[hybrid DFT (HSE06)] In5ZnCa (space group P4/mmm, #123), Ga at the In position (12-fold site), 1 of 20 replaced: near-Fermi-level density of states (DOS, window half-width ≈ 0.4 eV) = 0.380 states/eV per atom
[hybrid DFT (HSE06)] TcNa2I6 (space group R-3, #148), Cl at the I position, 1 of 24 replaced (remark: doubtful: the cells may be in different spin or electronic states, so their differences needn't come from the stated change): near-Fermi-level density of states (DOS, window half-width ≈ 0.4 eV) = 0.447 states/eV per atom
[DFT (PBEsol)] Zn2Fr2Te3 (space group C2/m, #12), (010) surface, 4.5 Å thin film (remark: doubtful: the cells may differ in a second way, such as a distortion that only some of them made, so their differences needn't come from the stated change): surface energy σ = 0.16 J m-2
[DFT (PBEsol)] Ba2In3Bi2, (100) film, about 12 Å thick (on the ordered crystal's own axes): work function = 3.30 eV